Simulation summary

r²SCAN+U run on ZnNi2GeO5 in C2, no. 5 finished: ΔH_f = -1.6 eV/atom
r²SCAN run on Al7C in R-3, no. 148, no spin finished: atomic volume = 15 Å3/atom
r²SCAN run on V3CoNi2Si3 in Amm2 finished: atomic volume = 12 Å3/atom
r²SCAN run on Cu2ZnSiO4 in I-42m finished: theoretical band gap = 0.0 eV